First-principles data

* Sn4BiTe5 (R-3m), neutral Sn vacancy (site 1 of 2), 30-atom cell: r2SCAN avg. 1NN radial relaxation around the defect (+ outward, − inward) 0.022 Å, largest host-atom relaxation distance 0.156 Å
* tetragonal PuIn(110) surface (P4/mmm), 13.2 Å thin film: LDA work function Φ 4.01 eV
* monoclinic La$_4$Ag$_3$Au (Pm): PBEsol formation enthalpy -0.38 eV atom⁻¹
* monoclinic Ta$_2$V$_2$GaGe (C2/m): PET-OMat-S (machine-learned potential) K$_0$ 182 GPa
* hexagonal CsRbLa$_2$O$_4$(11-20) surface (P-6m2), 9.3 Å thin film: LDA (remark: doubtful: it includes the strain energy of another functional's geometry) γ$_{surf}$ 0.83 J/m2
* trigonal MoSi$_7$C$_8$ (P3m1), In$_\text{Si}$ defect (site 4 of 7), 14.3% In doping: LDA average DOS within approximately ±0.4 eV of the Fermi level 0.168 states/eV per atom
* triclinic CuClI(100) surface (P-1), 16.2 Å thin film: r2SCAN nearest-neighbor distance averaged over all atoms 2.361 Å, z$_{max}$ − z$_{min}$ of the slab's atomic positions 15.28 Å, minimum atomic pair distance r$_{min}$ 2.225 Å
* tetragonal Mg$_2$HfGa$_5$ (I4/mmm): HSE06 calculated band-gap energy 0.00 eV
* Sc4C3 (I-43d), Sr substituting for Sc, 1 in 16: HSE06 (remark: doubtful: it includes the strain energy of another functional's geometry) substitutional energy 4.27 eV
* tetragonal Mg$_2$ScZn(100) surface (I4/mmm), 11.3 Å thin film: HSE06 calculated band-gap energy 0.00 eV
* tetragonal Pt$_4$Cu (I4/m): MACE-MPA-0 (machine-learned potential) elastic stiffness constant C$_{44}$ 83.96 GPa, ν$_{VRH}$ 0.372, v$_L$ (polycrystal) 4.078 km/s, shear sound speed (polycrystalline) 1.841 km/s, θ$_D$ from the mean sound velocity 250.8 K
* tetragonal Co$_2$AgAl$_3$(110) surface (P4/mmm), 8.0 Å thin film: PBEsol calculated band-gap energy 0.00 eV